Ti8Si7Ge (space group P2/m), Ga substituting for Si (site 5 of 5), 1 in 14 by r²SCAN+D3(BJ) → near-Fermi-level density of states (DOS, window half-width ≈ 0.4 eV) 0.530 states/eV per atom
hexagonal MoVS4 (space group P-6m2, hexagonal), iodine-for-sulfur substitution (I_S) (next to 3 Mo), 1 in 16 by PBE+D3(BJ) → near-Fermi-level density of states (DOS, window half-width ≈ 0.4 eV) 0.359 states/eV per atom, spin polarization around the Fermi energy -11.04 %, net spin magnetisation per cell 1.134 μB, maximum atom-resolved spin moment 0.265 μB
monoclinic Pt4GeSi3 (space group P21/m, monoclinic), silver-for-platinum substitution (Ag_Pt) (next to 2 Ge, 4 Pt and 4 Si), 12.5% Ag by PBEsol → near-Fermi-level density of states (DOS, window half-width ≈ 0.4 eV) 0.293 states/eV per atom
trigonal MoCrC2 (space group P-3m1, trigonal), neutral molybdenum vacancy (V_Mo), 36-atom cell by PBEsol → near-Fermi-level density of states (DOS, window half-width ≈ 0.4 eV) 0.537 states/eV per atom
cubic Si4GeC3 (space group P-43m, cubic), nitrogen-for-carbon substitution (N_C), 1 in 12 by SCAN → near-Fermi-level density of states (DOS, window half-width ≈ 0.4 eV) 0.056 states/eV per atom
orthorhombic platinum silicide by r²SCAN+SOC → near-Fermi-level density of states (DOS, window half-width ≈ 0.4 eV) 0.238 states/eV per atom
rhombohedral RuNi (space group R-3m, rhombohedral) by vdW-DF-cx → near-Fermi-level density of states (DOS, window half-width ≈ 0.4 eV) 1.456 states/eV per atom
Si2CGe (space group P3m1) by PBEsol → near-Fermi-level density of states (DOS, window half-width ≈ 0.4 eV) 0.239 states/eV per atom
orthorhombic GaAlNP (space group Pmm2, orthorhombic) by LDA (remark: doubtful) → near-Fermi-level density of states (DOS, window half-width ≈ 0.4 eV) 0.047 states/eV per atom
monoclinic Co2NiSi6 (space group C2/m, monoclinic), zinc-for-silicon substitution (Zn_Si) (next to 4 Co), 1 in 24 by r2SCAN → near-Fermi-level density of states (DOS, window half-width ≈ 0.4 eV) 0.274 states/eV per atom
trigonal NbWS2Te2 (space group P3m1, trigonal), bismuth-for-tellurium substitution (Bi_Te) (next to 3 Nb), 12.5% Bi by PBEsol → near-Fermi-level density of states (DOS, window half-width ≈ 0.4 eV) 0.394 states/eV per atom
tetragonal Zr3TiLi4 (space group I4mm, tetragonal) by PW91 → near-Fermi-level density of states (DOS, window half-width ≈ 0.4 eV) 0.811 states/eV per atom, shear modulus (VRH average) 16.61 GPa, isotropic Young's modulus in the Voigt–Reuss–Hill (VRH) scheme 42.40 GPa, ω_max(Γ) of the simulation cell 354.1 cm^-1, energy relative to the composition-weighted average of ZrLi and TiLi in their P4/nmm forms 13.01 meV per atom, isotropic Poisson ratio (VRH) 0.276
orthorhombic BaIn2Al2 (space group Imm2, orthorhombic), silicon-for-aluminum substitution (Si_Al) (4-fold site), 25% Si by PBEsol → near-Fermi-level density of states (DOS, window half-width ≈ 0.4 eV) 0.323 states/eV per atom
Li2AuP (space group P-3m1), under +1.2% of biaxial strain in the (0001) plane (on the ordered crystal's own axes) by PBE+D3(BJ) → near-Fermi-level density of states (DOS, window half-width ≈ 0.4 eV) 0.076 states/eV per atom
GeSi3C3Sn (space group P3m1), Sb substituting for Si (next to 3 C), 1 in 12 by PBEsol → near-Fermi-level density of states (DOS, window half-width ≈ 0.4 eV) 0.183 states/eV per atom
TaWMoN3 (space group R3), neutral C interstitial, 24-atom cell by PBE → near-Fermi-level density of states (DOS, window half-width ≈ 0.4 eV) 0.413 states/eV per atom
hexagonal SrAu2 (space group P6/mmm, hexagonal), neutral gold self-interstitial (Au_i), 36-atom cell by revTPSS → near-Fermi-level density of states (DOS, window half-width ≈ 0.4 eV) 0.321 states/eV per atom
cubic Ag4LiZn3 (space group Im-3m, cubic) by r2SCAN → near-Fermi-level density of states (DOS, window half-width ≈ 0.4 eV) 0.279 states/eV per atom
trigonal HfTi4Se10 (space group P-3m1, trigonal) by PBEsol → near-Fermi-level density of states (DOS, window half-width ≈ 0.4 eV) 0.311 states/eV per atom
LuNi2B2C (space group I4/mmm), Al substituting for Ni, 25% Al by PBEsol → near-Fermi-level density of states (DOS, window half-width ≈ 0.4 eV) 0.352 states/eV per atom
orthorhombic WMo (space group Cmme, orthorhombic), under -1.6% of biaxial strain in the (001) plane ({110} on the underlying cubic axes) by r2SCAN (remark: doubtful) → near-Fermi-level density of states (DOS, window half-width ≈ 0.4 eV) 0.469 states/eV per atom
rhombohedral In2Al2PSb3 (space group R3m, rhombohedral), germanium-for-phosphorus substitution (Ge_P), 1 in 4 by PBEsol → near-Fermi-level density of states (DOS, window half-width ≈ 0.4 eV) 0.148 states/eV per atom
cubic Nb3W (space group Fm-3m, cubic) by r2SCAN → near-Fermi-level density of states (DOS, window half-width ≈ 0.4 eV) 1.010 states/eV per atom, enthalpy of mixing ΔH_mix with respect to pure Im-3m niobium and Im-3m tungsten -1.114 meV per atom
rock-salt NbC (space group Fm-3m), neutral C vacancy, 32-atom cell by SCAN → near-Fermi-level density of states (DOS, window half-width ≈ 0.4 eV) 0.367 states/eV per atom
tetragonal Y2InCu (space group P4/mmm, tetragonal) by r²SCAN+SOC → near-Fermi-level density of states (DOS, window half-width ≈ 0.4 eV) 0.725 states/eV per atom
orthorhombic W3Ti5Si6Ge2 (space group Pmm2, orthorhombic), arsenic-for-silicon substitution (As_Si) (next to 2 Ge, 4 Si, 3 Ti and 3 W), 16.7% As by optB86b-vdW → near-Fermi-level density of states (DOS, window half-width ≈ 0.4 eV) 0.535 states/eV per atom
trigonal Sn2GeSi (space group P3m1, trigonal) by PBE → near-Fermi-level density of states (DOS, window half-width ≈ 0.4 eV) 0.259 states/eV per atom
cubic perovskite BaNbO3 (space group Pm-3m), neutral Nb vacancy, 40-atom cell by PBEsol (remark: doubtful) → near-Fermi-level density of states (DOS, window half-width ≈ 0.4 eV) 0.120 states/eV per atom
PdTa2S3Se3, phosphorus-for-selenium substitution (P_Se) (site 1 of 3) in a sheet, 1 in 9 by PBE → near-Fermi-level density of states (DOS, window half-width ≈ 0.4 eV) 0.192 states/eV per atom
monoclinic In3GaAs2Sb2 (space group Pm, monoclinic), neutral indium self-interstitial (In_i), 32-atom cell by LDA → near-Fermi-level density of states (DOS, window half-width ≈ 0.4 eV) 0.400 states/eV per atom
hexagonal NbMoN2 (space group P-6m2, hexagonal), carbon-for-nitrogen substitution (C_N) (next to 3 Mo and 3 Nb), 25% C by PBE → near-Fermi-level density of states (DOS, window half-width ≈ 0.4 eV) 0.296 states/eV per atom
orthorhombic HfZr3N4 (space group Cmmm, orthorhombic) by optB88-vdW → near-Fermi-level density of states (DOS, window half-width ≈ 0.4 eV) 0.326 states/eV per atom